DFT results

* AgCoTi2 (space group P4/mmm): r²SCAN magnetic moment per atom 0.51 Bohr magnetons per atom